Calculated properties

DD-r2SCAN gives lanthanum replacing hafnium in m-HfO₂ (net spin 3 μB at charge +2 and 2 μB at charge +1) (remark: the same atoms are lower as another defect; the host itself traps this carrier about as well) a transition level above valence band (+2/+1) of 0.72 eV and a transition level below conduction band (+2/+1) of 5.86 eV.